DFT-r2SCAN run on FeSi2 (Cmce), Pd substituting for Si (site 2 of 2), 1 in 16 finished: calculated maximum bandgap in the neighbourhood of the Fermi energy = 0.223 eV, calculated energy gap between occupied and unoccupied states = 0.223 eV [experimental value: undoped FeSi2 (β, Cmce): band gap 0.85 eV (direct)]
DFT-HSE06 run on Cd4SnGeO8 (F-43m), neutral Sn vacancy, 56-atom cell (remark: doubtful) finished: calculated maximum bandgap in the neighbourhood of the Fermi energy = 1.047 eV